Calculations on an O atom (neighbours In at 2.04 Å (which has 6 O), In at 2.06 Å (5 O), In at 2.07 Å (3 O); 3.63 Å from the defect) at an O vacancy (charge 0; the missing O was bonded to 4 In; nearest metals In at 1.8 Å, In at 2.2 Å, In at 2.3 Å, In at 2.4 Å and Ga at 3.6 Å) in amorphous In-Ga oxide (In:Ga = 3:1) (1 eV broadening, energy scale calibrated to ZnO's measured peak) with LAK with a full core hole on r²SCAN geometries (remark: such values missed their lab check; a learned potential made the glass) yield an O K-edge absorption threshold (taken at a cross-section of 0.25 Mb) of 531.17 eV, an E<sub>centroid</sub> (O K-edge XAS, 528–548 eV) of 538.42 eV, a location of the 1st of 4 maxima in the O K-edge absorption cross-section of 533.0 eV, an energy position of oxygen K-edge XANES peak 2 of 4 of 534.5 eV, a position of the 3rd of 4 oxygen K-edge X-ray absorption peaks of 538.4 eV and an energy position of peak 4 of 4 in the O K-edge X-ray absorption near-edge structure of 543.2 eV.
With LDA, we obtain for perovskite SrTiO<sub>3</sub> with 1 Mg substituting for Ti and 1 O vacancy per 4 formula units (lowest-energy configuration found, zero stress, space group Pm, pseudocubic axes with a ≤ b ≤ c) (remark: the same calculation in PBEsol on the r2SCAN+rVV10 structure missed its lab check) an a-axis high-frequency permittivity ε<sub>∞</sub> of 5.14, a high-frequency dielectric constant along b of 5.11 and an ε<sub>∞</sub> (E ∥ c) of 5.02.
Calculations on the reaction Si3H8(g) + H* → Si2H5* + SiH4(g) (exchange with a surface group; the molecule's Si atom gives one of its own H atoms to the leaving group, and takes the surface's) at a surface Si atom on H-covered Si(001)-2×1 (2.36 nm² cell) with ωB97M-V//r²SCAN+rVV10 with a CCSD(T) cluster correction (remark: not checked against measurements) yield a precursor-state adsorption energy before reaction (negative = bound) of -0.59 eV, an energy of the separated products relative to the separated reactants of -0.48 eV, a pre-desorption reaction energy, from separated reactants to adsorbed products of -0.69 eV and an energy of desorption of the gaseous product of 0.22 eV.
Calculations on electron ionization of gaseous BH(NH<sub>3</sub>) with neutral loss of BH to leave NH<sub>3</sub>⁺ and 2 free electrons with CCSD(T)//ωB97X-D3(BJ) (remark: not checked against measurements; a ground state's spin is unsure; spin-contaminated) yield an E<sub>th</sub> (thermochemical, 0 K) of 10.66 eV.
Calculations on gaseous IrCl2Br2⁺ (singlet, cation of: dibromodichloroiridium) with r²SCAN-D4//ωB97X-D3(BJ) yield a singlet–triplet electronic energy gap (E<sub>T</sub> − E<sub>S</sub>) of 0.38 eV.
Calculations on the Ga–H complex (Ga<sub>Hf</sub>–H<sub>i</sub>) in ordered Hf<sub>0.5</sub>Zr<sub>0.5</sub>O<sub>2</sub> [Pc] (polar orthorhombic phase, Hf and Zr in alternate (001) planes, charge -2, C1 symmetry, local vibrational mode: the 2nd highest of 3) with HSE06 at r²SCAN's lattice (remark: the structure may be metastable in r2SCAN) yield a harmonic vibrational wavenumber of 1381 1/cm.
With transition-state theory on rev-vdW-DF2//r²SCAN+rVV10, we obtain for the reaction [C4H10O3P]* + Ru(PhEt)(Et-chd) → [C4H10O3P]Ru(PhEt)* + Et-chd (Ru(PhEt)(Et-chd) = (1-ethyl-1,4-cyclohexadiene)(ethylbenzene)ruthenium) at a full inhibitor layer of butylphosphonic acid (bound by BuPO3H2 → PC4H10O3* + ½ H2; 5.6 per nm²) on clean TiN(100) (A = 1.78 nm², P = 10 Pa) (remark: not checked against measurements; from a constrained structure, not a true saddle; its electronic state is in doubt; with estimated vibrations) an Arrhenius activation energy referenced to the adsorbed state at 250 °C of 9.14 eV and a base-10 logarithm of the unimolecular rate constant from the adsorbed state in s⁻¹ at 250 °C of -74.1.
Calculations on gaseous Mo(CH2CHCHCH2)3 (partial pressure 10 Pa in 100 Pa of N<sub>2</sub>) with unimolecular rate theory on ωB97M-V//PBE0-D3(BJ) (remark: this method missed its lab check on main-group rates; the fastest channel needs a change of spin, so may be far slower; unsure, as CCSD(T) disagrees; a ground state's spin is unsure) yield a log10 of an upper bound on the total one-step unimolecular decomposition rate in s⁻¹ at 100 °C of 0.1, a log10 of an upper bound on the total one-step unimolecular decomposition rate in s⁻¹ at 200 °C of 4.3, a log10 of an upper bound on the total one-step unimolecular decomposition rate in s⁻¹ at 300 °C of 6.0, a log10 of an upper bound on the total one-step unimolecular decomposition rate in s⁻¹ at 400 °C of 6.5 and a temperature at which the maximum estimate of the total one-step unimolecular dissociation rate reaches 0.01 s⁻¹ of 65 °C.
With PBE0-D3(BJ)//ωB97X-D3(BJ), we obtain for an intermediate of the gas-phase ligand exchange Ir(acac)(cod) + BH3 → IrH(cod) + BH2OC(CH3)(CHC(CH3)(O)) (singlet, with both the old and the new bonds; acac: acetylacetonate, cod: 1,5-cyclooctadiene) (remark: not checked against measurements) an enthalpy at 298 K with respect to the infinitely separated reactants of -106.4 kJ/mol.
Calculations on the formation of Rh(SiH<sub>3</sub>)<sub>2</sub>Cl(CO)<sub>2</sub> from RhCl(CO)<sub>2</sub> and Si<sub>2</sub>H<sub>6</sub> by gas-phase oxidative addition with PBE0-D3(BJ)//ωB97X-D3(BJ) (remark: the same calculation in ωB97M-V missed its lab check on activation energies) yield a H(TS) − H(separated reactants) at 298 K on the singlet (S = 0) surface of -78.2 kJ/mol.
Calculations on the reaction [C6H5N]H* + Ta(NMe2)5 → [C6H5N]Ta(NMe2)4* + HNMe2 (Ta(NMe2)5 = pentakis(dimethylamido)tantalum) at a full inhibitor layer of aniline (bound by aniline → C6H6N* + ½ H2; 1.9 per nm²), less one molecule per cell, on bare Ru(0001) (1.57 nm² cell, gas at 10 Pa) with transition-state theory on optB88-vdW//r²SCAN+rVV10 (remark: not checked against measurements; with estimated vibrations) yield a base-10 logarithm of the unimolecular rate constant from the adsorbed state in s⁻¹ at 250 °C of -1.4.
With HSE06//r²SCAN+rVV10, we obtain for AlN(10-10), with one OH on each top Al and one H on each top N, after replacing 4.3 OH per nm² by F (surface area of 0.93 nm² per cell) (remark: the starting surface has a lower form) a vacuum level shift relative to the unmodified surface, referenced to the electrostatic potential deep in the slab of 1.03 eV.